Calculated properties

Formula, Space group, Case, Method, Remark, Result
m-HfO₂, -, "Ti dopant on a Hf site (TiHf), charge -1, spin 1/2, about C1 symmetry, nucleus: O with 2 Hf at 2.00 to 2.09 Å and 1 Ti at 2.05 Å, 2.05 Å from the atom with the most spin", r2SCAN on HSE06 geometries, in a test radical the isotropic part was over 25% off the all-electron value, isotropic ¹⁷O HFCC 2.29 MHz; ¹⁷O anisotropic hfi parameter (A∥ − a)/2 -1.94 MHz
alpha-quartz SiO2, P3221, "N on O's site, charge +1, spin 1, about C1 symmetry, nucleus: O with 2 Si at 1.58 to 1.64 Å, 2.69 Å from the atom with the most spin", PBEsol on HSE06 geometries, "HSE06, which gave the structure, may spread the hole too far", isotropic ¹⁷O HFCC 0.02 MHz; ¹⁷O anisotropic hfi parameter (A∥ − a)/2 -3.53 MHz; ¹⁷O nuclear quadrupole coupling e²Qq/h -4.94 MHz; integrated spin magnetization in the atom's Voronoi volume 0.046 electrons